First-principles data

cuprite-type Ag2O(111) surface [No. 224], 5.4 Å thick layer by DFT-LDA => ionization energy 5.6 eV
Cd1 S3 Zn2(100) surface [No. 119], 7.9 Å thick layer by Stillinger-Weber (force field) => surface energy per unit area 1.1 J/m^2